Computed values

Compound, Symmetry, Case, Theory, Remark, Result
AgHf2, Cmcm, -, LDA, -, density of states within about 0.4 eV of the Fermi level 0.975 states/eV per atom
WTa5N6, P-31m, -, PBEsol, -, density of states within about 0.4 eV of the Fermi level 0.292 states/eV per atom
ordered TiSi0.875Ge0.125, P2/m, uniaxial strain ε = +2.4% along [100], vdW-DF-C09, -, density of states within about 0.4 eV of the Fermi level 0.588 states/eV per atom
Hf2TiMoO8, Cm, -, PBE, "doubtful: a missing or small moment may come from starting with too little spin, or none", density of states within about 0.4 eV of the Fermi level 0.444 states/eV per atom
WHfO4, Pc, "(010) biaxial strain, ε = +1.6%", r2SCAN, -, density of states within about 0.4 eV of the Fermi level 0.362 states/eV per atom
TaWMo2Si8, Pmmm, -0.75% biaxial strain in the (100) plane, PBEsol, -, "density of states within about 0.4 eV of the Fermi level 0.216 states/eV per atom; energy relative to the unstrained cell 2.016 meV/atom; mean in-plane stress, positive in tension -3.232 GPa"
Co2NiPt2CuAl6, Pmm2, +2.4% uniaxial strain along [001], PBEsol, -, "density of states within about 0.4 eV of the Fermi level 0.415 states/eV per atom; energy relative to the unstrained cell 4.392 meV/atom; uniaxial stress, positive in tension 4.375 GPa"
Tl9ScLu2, P-3m1, -, SCAN, -, density of states within about 0.4 eV of the Fermi level 0.473 states/eV per atom
Pt4B3, C2/c, -, WC, -, density of states within about 0.4 eV of the Fermi level 0.230 states/eV per atom
NiCo3Si8, Cmmm, uniaxial strain ε = +2% along [100], PBE, -, "density of states within about 0.4 eV of the Fermi level 0.284 states/eV per atom; energy relative to the unstrained cell 2.953 meV/atom; uniaxial stress, positive in tension 4.054 GPa"
Ge3C2S2, P3, "+3% biaxial strain in the (0001) plane, other dimensions held", PBEsol, -, "density of states within about 0.4 eV of the Fermi level 0.190 states/eV per atom; energy relative to the unstrained cell 3.918 meV/atom; mean in-plane stress, positive in tension 1.210 GPa"
TaMo2NbS8, P-6m2, at 2 gigapascals, GFN1-xTB (tight binding), -, density of states within about 0.4 eV of the Fermi level 0.441 states/eV per atom
ZnMn2S3, C2/m, "ordered, space group Immm", r2SCAN, not the ground state, density of states within about 0.4 eV of the Fermi level 0.182 states/eV per atom; spin polarisation near the Fermi level 12.76 %; largest spin moment on one atom 4.270 μB
yavapaiite-type MoBaP2O8, -, +2% axial strain along [001] at fixed cross-section, LDA, doubtful, density of states within about 0.4 eV of the Fermi level 0.259 states/eV per atom; spin polarisation near the Fermi level 89.58 %
Sn3In5Au3Sb, Amm2, -, r2SCAN, -, density of states within about 0.4 eV of the Fermi level 0.387 states/eV per atom
Ga6PAs3Sb2, Cm, on the lattice of In6PAs3Sb2, PBEsol, -, density of states within about 0.4 eV of the Fermi level 0.420 states/eV per atom